1. IrO₂(110) [P4₂/mnm] on a PbTiO₃(100) [P4mm] substrate: r2SCAN+rVV10 (remark: this method failed a lab check: work of separation) separation work 1.96 J/m2
2. P42/mnm MgF2(100) on F-43m TbNiSb(110), fit 2: r2SCAN+rVV10 separation work 0.655 J/m2, shortest interatomic distance across the interface 2.39 Å, potential step due to the interface dipole 0.0475 eV
3. KNdS₂(0001) [R3̄m] on a GaAs(111)B [F4̄3m] substrate, lattice match 2: r2SCAN+rVV10 separation work 0.735 J/m2, shortest interatomic distance across the interface 2.37 Å, potential step due to the interface dipole -3.85 eV
4. Cu(111) [Fm3̄m] on a Mg₄Nb₂O₉(0001) [P3̄c1] substrate, lattice match 2: r2SCAN+rVV10 (remark: this method failed a lab check: work of separation) separation work 0.741 J/m2
5. LaH₂(110) [Fm3̄m] on a ZrRh₃(110) [Pm3̄m] substrate: r2SCAN+rVV10 separation work 3.63 J/m2, shortest interatomic distance across the interface 1.71 Å, V_CPD -2.79 eV
6. Ga(010)/La₂O₃(0001) (A-type sesquioxide structure) interface: r2SCAN+rVV10 (remark: this method failed a lab check: a work of adhesion's change between two substrates) ideal work of separation (W_sep) 0.930 J/m2, work of adhesion (capped at twice the metal surface energy) 0.928 J/m2, Young–Dupré contact angle 107 °
7. P-31m CaSb2O6(10-11) on P63mc BeO(10-10): r2SCAN+rVV10 separation work 0.890 J/m2, shortest interatomic distance across the interface 1.62 Å, potential step due to the interface dipole 0.361 eV
8. Ti₂N(210) [P4₂/mnm] on a W(100) [Im3̄m] substrate, lattice match 3: r2SCAN+rVV10 separation work 5.33 J/m2, shortest interatomic distance across the interface 2.08 Å, V_CPD -0.300 eV
9. ZrH₂(101) [I4/mmm] on an YSi₂(001) [I4₁/amd] substrate: r2SCAN+rVV10 separation work 1.99 J/m2, shortest interatomic distance across the interface 2.26 Å, V_CPD -0.575 eV
10. P63/mmc TiSe(10-10) on Fm-3m NaF(100): r2SCAN+rVV10 (remark: this method failed a lab check: work of separation) separation work 0.192 J/m2
11. NdPt₂(110) [Fd3̄m] on a CeO₂(110) [Fm3̄m] substrate: r2SCAN+rVV10 (remark: this method failed a lab check: work of separation) separation work 2.23 J/m2
12. Ba₂ZnSb₂(010) [Ibam] on a BiVO₄(010) [C2/c] substrate: r2SCAN+rVV10 separation work 1.05 J/m2, shortest interatomic distance across the interface 2.64 Å, potential step due to the interface dipole -2.13 eV
13. BaNb₄O₆(001) [P4/mmm] on a CdS(100) [F4̄3m] substrate: r2SCAN+rVV10 (remark: this method failed a lab check: work of separation) separation work 1.04 J/m2
14. WSe₂(0001) [P6₃/mmc] on a Ta₃N₅(110) [Cmcm] substrate: r2SCAN+rVV10 separation work 0.522 J/m2, shortest interatomic distance across the interface 2.89 Å, potential step due to the interface dipole -0.537 eV
15. TbAs(100) [Fm3̄m] on a SrTl(111) [Pm3̄m] substrate: r2SCAN+rVV10 separation work 1.12 J/m2, shortest interatomic distance across the interface 2.80 Å, V_CPD 0.433 eV
16. ZrSiSe(001) [P4/nmm] on a Ba₂HfS₄(001) [I4/mmm] substrate: r2SCAN+rVV10 (remark: this method failed a lab check: work of separation) separation work 0.437 J/m2
17. PtSn₂(111) [Fm3̄m] on a NbB(010) [Cmcm] substrate: r2SCAN+rVV10 separation work 2.66 J/m2, shortest interatomic distance across the interface 2.61 Å, V_CPD 0.216 eV
18. ZnF₂(110) [P4₂/mnm] on an ErNiSb(110) [F4̄3m] substrate: r2SCAN+rVV10 separation work 1.18 J/m2, shortest interatomic distance across the interface 2.20 Å, potential step due to the interface dipole 1.36 eV
19. CaTiO₃(010) [Pnma] on a ZrO₂(100) [P4₂/nmc] substrate: r2SCAN+rVV10 separation work 1.87 J/m2, shortest interatomic distance across the interface 1.88 Å, potential step due to the interface dipole 1.07 eV
20. F-43m AlP(110) on C2/m AlNbO4(20-1), fit 2: r2SCAN+rVV10 separation work 0.587 J/m2, shortest interatomic distance across the interface 1.84 Å, potential step due to the interface dipole 1.09 eV
21. Ti₃AlC₂(0001) [P6₃/mmc] on a TaN(100) [Fm3̄m] substrate: r2SCAN+rVV10 separation work 3.79 J/m2, shortest interatomic distance across the interface 2.03 Å, V_CPD 1.73 eV
22. TmAu(110) [Pm3̄m] on a TaN(100) [Fm3̄m] substrate, lattice match 2: r2SCAN+rVV10 separation work 2.18 J/m2, shortest interatomic distance across the interface 2.33 Å, V_CPD 0.462 eV
23. W(110)/Li₂O(111) (antifluorite structure) interface: r2SCAN+rVV10 (remark: this method failed a lab check: a work of adhesion's change between two substrates) ideal work of separation (W_sep) 0.640 J/m2, work of adhesion (capped at twice the metal surface energy) 0.642 J/m2, Young–Dupré contact angle 147 °
24. MgO(100) [Fm3̄m] on a CuGaS₂(110) [I4̄2d] substrate: r2SCAN+rVV10 separation work 0.438 J/m2, shortest interatomic distance across the interface 1.92 Å, potential step due to the interface dipole -1.23 eV